First-principles data

- TiSe2 (titanium(IV) selenide), Hf-for-Ti substitution in a sheet, 1/12 substitution: RPBE electronic density of states near the Fermi level (within about 0.4 eV) 0.255 states/eV per atom
- TiSi (space group Cmmm): r²SCAN electronic density of states near the Fermi level (within about 0.4 eV) 0.535 states/eV per atom
- rhombohedral LiAlS2 (lithium aluminum disulfide) (space group R3m, No. 160), (11-20) surface plane, 11.3 Å thick layer: vdW-DF-cx (remark: doubtful: it includes the strain energy of another functional's geometry) surface energy γ 0.5 J/m²
- tetragonal MoAl2 (space group P4/mmm, No. 123), ε_biaxial = +0.75%, strain plane (001): PBE electronic density of states near the Fermi level (within about 0.4 eV) 0.463 states/eV per atom
- orthorhombic molybdenum hemicarbide, (001) surface plane, 10.4 Å thick layer: PBEsol electronic density of states near the Fermi level (within about 0.2 eV) 0.734 states/eV per atom
- cubic BeTe (beryllium telluride) (space group F-43m, No. 216): GW (G0W0 from PBE) calculated electronic band gap 2.7 eV; vs expt.: band gap 2.8 eV
- monoclinic BiSbSe2I2 (space group P2_1/m, No. 11), freestanding sheet, 1 ML: HSEsol valence band maximum below the vacuum level 6.4 eV
- rhombohedral MgZn4Te5 (space group R3m, No. 160), (11-20) surface plane, 8.7 Å thick layer: PET-OMat-S (machine-learned potential) surface energy γ 0.2 J/m²